First-principles data

## Sc1 Ta4 V7 in C222_1, middle pair
r²SCAN results
shortest distance between the two Sc atoms: 4.057 Å

## Ni1 Pd1, slab cut parallel to the (11-20) plane, about 8 Å thick
HSE results
density of states within about 0.2 eV of the Fermi level: 0.288 states/eV per atom
spin polarisation near the Fermi level: -0.58 %
largest spin moment on one atom: 1.290 μB

## Cd2SnO4 in Pbam
ωB97X results
theoretical widest gap near the Fermi level: 6.948 eV
theoretical gap between filled and empty levels: 6.948 eV

## theta-Al2O3, Cr atom occupying an Al lattice site (6-fold site), 1 in 12
HSE results
theoretical widest gap near the Fermi level: 5.577 eV
theoretical gap between filled and empty levels: 5.577 eV
net spin moment of the cell: 3 μB
experiment: undoped Al2O3 (θ, C2/m): band gap 7.4 eV

## D022 TaAl3 in I4/mmm, Pt substituting for Al (site 2 of 2), 1 in 27
optB86b-vdW results
density of states within about 0.4 eV of the Fermi level: 0.279 states/eV per atom

## Ir4 Mg1 Sb3 Sr2 in C222, Pt atom occupying an Ir lattice site (site 1 of 3), 1 in 12
HSE results
density of states within about 0.4 eV of the Fermi level: 0.413 states/eV per atom

## Co1 I3 in C2/m
r2SCAN+rVV10 results
volume: 30.9 Å³ per atom

## Ag1 F4 Pd1, slab cut parallel to the (100) plane, about 11 Å thick ({110} on the underlying tetragonal axes)
HSE03 results
theoretical band gap: 0.00 eV

## Cr4AuGaC2 in P-6m2
GGA-PBEsol results
formation energy: -0.12 eV per atom

## C1 Si1 in R3m
LDA results
hole mass (harmonic mean over directions): 0.651 m_e
experiment: C1 Si1 (phase not stated): hole mass 1 m_e

## Cr2 O8 Sr3 in R-3m
r2SCAN-L results
remark: doubtful: differences from other cells or methods may come from unequal k-meshes, smearings or other settings
largest spin moment on one atom: 0.905 μB

## Ga1 Sb2 Zr6 in P-62m
HSE results
density of states within about 0.4 eV of the Fermi level: 0.309 states/eV per atom

## Cd1 Cu2 Ge1 Se4 in Pmn2_1, Br atom occupying a Se lattice site (site 3 of 3), 1 in 16
HSE results
theoretical widest gap near the Fermi level: 0.293 eV
theoretical gap between filled and empty levels: 0.288 eV
net spin moment of the cell: 1 μB
largest spin moment on one atom: 0.205 μB
experiment: undoped Cd1 Cu2 Ge1 Se4 (wurtz-stannite, Pmn21): band gap 1.2 eV (300 K, direct)

## WMo2VSe8 in Pmm2, neutral Se vacancy (next to 1 Mo and 2 V), 24-atom cell
rVV10 results
density of states within about 0.4 eV of the Fermi level: 0.300 states/eV per atom
spin polarisation near the Fermi level: 9.97 %
net spin moment of the cell: 1.645 μB
largest spin moment on one atom: 0.658 μB

## Co1 Si1 Zr1 in Cmcm
r²SCAN results
volume: 14.6 Å³ per atom

## C1 Co4 Ni2 Zn2 in P4/mmm
PBEsol+DMFT results
largest lasting moment of a d shell in the paramagnet: 1.189 μB
largest instantaneous moment of a d shell: 1.679 μB
mass enhancement of the quasiparticles: 3.146